Calculations on the (10-12) face of tungsten tetraboride (WB4) [P63/mmc] with r²SCAN yield a specific surface energy of 3.40 J m-2.

With r²SCAN, we obtain for the KGdOF2 (101) surface [Pnma] a specific surface energy of 0.55 J m-2.

With r2SCAN+rVV10, we obtain for the ordered TaTe1.5S0.5 (0001) surface [P-3m1] a specific surface energy of 0.19 J m-2.

Calculations on the Cu16Mg7PtSi8Se24S8 (001) surface [Cm] with r²SCAN (remark: may be polar) yield a specific surface energy of 0.46 J m-2.

With r2SCAN+rVV10, we obtain for the (110) face of magnesium scandium indium sulfide MgScInS4 [Imma] a specific surface energy of 0.73 J m-2.

With r²SCAN, we obtain for the (11-20) face of magnesium scandium gallium oxide MgSc2Ga2O7 [P63mc] a specific surface energy of 1.41 J m-2.

With r²SCAN, we obtain for the (001) face of calcium bismuth oxide Ca2Bi2O7 [Pnma] (remark: may be polar) a specific surface energy of 1.06 J m-2.

Calculations on the NaHgAs7O18 (11-20) surface [R3m] with r2SCAN+rVV10 yield a specific surface energy of 1.12 J m-2.

With r²SCAN, we obtain for the (2-1-16) face of titanium carbide Ti9C8 [R-3] a specific surface energy of 1.95 J m-2.

Calculations on the (21-31) surface of B14O [R3m] with r²SCAN (remark: may be polar) yield a specific surface energy of 1.88 J m-2.

With r2SCAN+rVV10, we obtain for the (100) face of lead cadmium beryllium telluride PbCd7Be8Te16 [P-4] a specific surface energy of 0.37 J m-2.

With r²SCAN, we obtain for the Zr3NbMoMnGe3 (051) surface [Imm2] a specific surface energy of 1.98 J m-2.

Calculations on the Be2GeSiBN5 (11-1) surface [C2] with r²SCAN (remark: may be polar) yield a specific surface energy of 2.78 J m-2.

Calculations on the intermetallic TaW2Au (001) surface [P4/nmm] with r²SCAN yield a specific surface energy of 1.59 J m-2.

Calculations on the (11-20) surface of Ge2SeS [R3m] with r2SCAN+rVV10 yield a specific surface energy of 0.46 J m-2.

Calculations on the intermetallic PdPtCdBi (151) surface [Cmcm] with r²SCAN yield a specific surface energy of 0.83 J m-2.

With r²SCAN, we obtain for the (100) face of titanium silicide Ti3Si2 [P4/mbm] a specific surface energy of 2.38 J m-2.

With r2SCAN+rVV10, we obtain for the In9Sn7OTe15 (02-21) surface [R3m] a specific surface energy of 0.34 J m-2.

With r²SCAN, we obtain for the (10-1) surface of Zr3SbO8 [P1] (remark: may be polar) a specific surface energy of 0.99 J m-2.

Calculations on the TiW2MnFe5Al3 (101) surface [I-4m2] (spin polarisation off) with r²SCAN (remark: may be polar) yield a specific surface energy of 3.54 J m-2.

With r2SCAN+rVV10, we obtain for the (100) surface of Mg2AsCl [I-42d] a specific surface energy of 0.58 J m-2.

Calculations on the (0001) surface of Ni31Si12 [P321] (no spin) with r²SCAN yield a specific surface energy of 2.11 J m-2.

With r2SCAN+rVV10, we obtain for the intermetallic PtCuZn2 (211) surface [Fm-3m] a specific surface energy of 1.73 J m-2.

Calculations on the (001) face of thallium cobalt oxide TlCo3O6 [Cmcm] (spin polarisation off) with r²SCAN yield a specific surface energy of 0.40 J m-2.

Calculations on the intermetallic Sc2Rh3Ga9 (201) surface [C2/c] with r²SCAN yield a specific surface energy of 1.49 J m-2.

With r2SCAN+rVV10, we obtain for the (0001) face of gadolinium monoxide (GdO) [P-3m1] a specific surface energy of 0.95 J m-2.

With r2SCAN+rVV10, we obtain for the (100) surface of TcGa31Sn8Sb16Te7I [Cm] a specific surface energy of 0.59 J m-2.

With r²SCAN, we obtain for the (221) face of titanium technetium silicide Ti2TcSi2 [P4/mbm] a specific surface energy of 2.15 J m-2.

With r2SCAN+rVV10, we obtain for the (0001) face of magnesium molybdenum nitride MgMoN2 [P63/mmc] (remark: may be polar) a specific surface energy of 4.06 J m-2.

Calculations on the (001) face of barium indium nitride Ba2InN [Cmcm] with r2SCAN+rVV10 yield a specific surface energy of 0.48 J m-2.

Calculations on the (001) surface of TaZnGa2 [Cmmm] with r²SCAN yield a specific surface energy of 1.48 J m-2.

With GGA-PBEsol, we obtain for the LaY3Hf2Ta2N10 (100) surface [Pm] a specific surface energy of 1.67 J m-2.